Simulation summary

[HSE06@PBE] hexagonal Na3P (P63/mmc), +1% biaxial strain in the (0001) plane: theoretical band gap Eg = 1.11 eV
[PET-OMat-S (machine-learned potential)] tetragonal HgCd2SSe2 (I-4m2): G_VRH = 15.45 GPa, E_Hill = 41.63 GPa, stiffness matrix element C11 = 71.14 GPa, stiffness matrix element C12 = 25.54 GPa, stiffness matrix element C13 = 39.78 GPa, stiffness matrix element C33 = 56.95 GPa
[RPBE] body-centered cubic V: N(E) within ~0.2 eV of EF = 1.840 states/eV per atom, mean Fermi speed = 3.785 10⁵ m/s
[LDA] cubic Li2TlSb (Fm-3m): atomic volume = 20.1 Å3/atom